B3LYP-D4/C-PCM with 12 explicit outer waters run on [Ru(NH₃)₃(H₂O)₄]⁴⁺(aq), capped-trigonal-prismatic geometry, singlet state finished: mean bond length from Ru to ammonia = 2.099 Å, mean bond length from Ru to water = 2.097 Å, number of hydrogen bonds donated to the outer waters = 14, number of hydrogen bonds accepted from the outer waters = 0.00